First-principles data

Crystal	Functional	Interlayer binding energy per unit area [meV Å⁻²]	Interlayer distance d [angstrom]	Interface dipole energy [eV]
1L-AlOCl/1L-HfS₂	r2SCAN+rVV10	11.6	3.33	-0.0838